Calculated properties

LDA run on Co₃Si₂ (#187) finished: density of states N(E) averaged over approximately E_F ± 0.2 eV = 1.021 states/eV per atom, near-E_F spin polarization = -19.67 %, largest single-site spin moment (m_max) = 0.352 μB
LDA run on SiGe (#8), neutral Va_Ge (site 1 of 5), 30-atom cell, Ge-rich (remark: doubtful: it includes the strain energy of another functional's geometry) finished: formation energy = 3.4 eV
MACE-MPA-0 (machine-learned potential) run on SnHfZn₄O₈ (#216) finished: arithmetic mean of the Voigt and Reuss shear moduli = 48.37 GPa, Hill Young's modulus E_H = 130.5 GPa, frequency of the highest optical mode at Γ in the computed cell = 708.7 cm⁻¹, mixing energy relative to Zn₂SnO₄ and Zn₂HfO₄ in the Fd-3m structure = -1.777 meV atom⁻¹, Poisson's ratio (Hill) = 0.349, polycrystalline longitudinal sound velocity = 5.548 km s⁻¹
PBE+D3(BJ) run on AlGa₃O₆ (#8), Si_Ga (site 3 of 3), 1 in 9 (remark: doubtful: it includes the strain energy of another functional's geometry) finished: energy of substitution = -0.5 eV
PBE run on MgSiO₃(001) surface (#12), 16.7 Å film finished: ionisation energy = 6.0 eV
optB86b-vdW+U run on VNbO5 (Pmc21) finished: calculated band-gap energy = 1.7 eV
PBEsol run on SnSi₂Ge₃(010) surface (#44), 12.1 Å film, hydrogen-capped finished: excess energy per unit surface area vs. the bulk and free H₂ molecules = 0.256 J/m²
PBE run on CoSe (P63/mmc), (10-10) surface, 6.2 Å film finished: density of states N(E) averaged over approximately E_F ± 0.2 eV = 1.026 states/eV per atom